Computed values

Nb6CN2 (space group P-3m1, no. 164), -3% isotropic strain within the (0001) plane by PBEsol (remark: doubtful: the average over energy may be far from the value at the Fermi level itself, and can even change the other way) → average DOS within approximately ±0.2 eV of the Fermi level 0.440 states/eV per atom